HSE06 (relaxed in HSE06) gives Cl on O's site in amorphous Ga-Zn oxide (Ga:Zn = 1:2) (remark: a learned potential made the glass; not checked against measurements) a std. dev. of ΔE_r among sites (O vacancy filling, reactant ½Cl2, charge state 0 to +1, Fermi level at the CB minimum) of 0.14 eV and a std. dev. of ΔE_r among sites (O vacancy filling, reactant ½Cl2, charge state +2 to +1, Fermi level at the CB minimum) of 0.38 eV.
DD-PBE0 predicts that Cl on O's site in amorphous In-Ga-Zn oxide (In:Ga:Zn = 2:3:1) (remark: a learned potential made the glass; not checked against measurements; the sites that gave a value needn't be typical) has a std. dev. of ΔE_r among sites (O vacancy filling, reactant ½Cl2, charge state +2 to +1, Fermi level at the CB minimum) of 0.51 eV.
HSE06 (relaxed in HSE06) predicts that F on O's site in amorphous In-Zn oxide (In:Zn = 1:1) (remark: a learned potential made the glass; not checked against measurements) has a std. dev. of ΔE_r among sites (O vacancy filling, reactant ½F2, charge state +2 to +1, Fermi level at the CB minimum) of 0.37 eV.